Simulation summary

PBEsol ΔSCF on r2SCAN+rVV10 geometries run on bare NiAl(110), surface Ni atom (bonded to 6 Al and 3 Ni, and to S of the adsorbate; 0.2 Å below the adsorbate-free surface's top heavy atom) beside reacted SOCl2 (split into OS (on Al and Ni) and 2 × Cl (on Al and Ni)), coverage 1.08 per nm² (remark: its lab check passed, but had no case like this; other products may be lower) finished: Ni 2p3/2 BE (vs. EF, one-point calibration to experiment) = 852.92 eV, Ni 2p3/2 core-level shift with respect to the substrate line = 0.05 eV
PBEsol ΔSCF on r2SCAN+rVV10 geometries run on clean NiSi(010) slab (Miller indices referred to the Pnma cell with b shortest), surface Ni atom (bonded to 6 Si, and to Co of the adsorbate; 1.4 Å below the adsorbate-free surface's top heavy atom) beside intact adsorbed CoCp(CO)2, adsorbate coverage of 0.89 per nm² (remark: its lab check passed, but had no case like this; the thin slab distorts; the surface is metastable, as it has a lower form; partly dissociated, with a bond stretched by over 18%; its calibration, in a metal, may not carry over; a bond of the surface opens) finished: Ni 2p3/2 BE (vs. EF, one-point calibration to experiment) = 853.40 eV